scalar-relativistic PBE0 predicts that a neutral Te atom interacting with a neutral Hg atom in vacuum (lowest electronic state found, relative to the separated-atom limit) (remark: not checked against measurements) has a pair potential V(r) at r = 0.4 Å of 8899.9 eV, a pair potential V(r) at r = 0.45 Å of 6230.9 eV, a pair potential V(r) at r = 0.5 Å of 4520.2 eV, a pair potential V(r) at r = 0.6 Å of 2543.5 eV, a pair potential V(r) at r = 0.7 Å of 1476.7 eV and a pair potential V(r) at r = 0.8 Å of 889.1 eV.

r²SCAN ΔSCF on r²SCAN+rVV10 geometries predicts that a Cl atom (bonded to 3 Mo of the surface) of reacted AlMe2Cl (split into C2H6Al (on Mo) and Cl (on Mo)) on pristine molybdenum (110) substrate (surface coverage 0.89 nm⁻²) (remark: not checked against measurements; other products may be lower) has a core-level Cl 2p3/2 binding-energy shift (relative to Cl bonded to Al in gaseous AlMe2Cl, after adding the adsorbate-free surface's work function) of -1.29 eV, an initial-state part of the Cl 2p3/2 shift (relative to Cl bonded to Al in gaseous AlMe2Cl, after adding the adsorbate-free surface's work function) of 2.06 eV and a final-state (screening) part of the Cl 2p3/2 shift (relative to Cl bonded to Al in gaseous AlMe2Cl, after adding the adsorbate-free surface's work function) of -3.35 eV.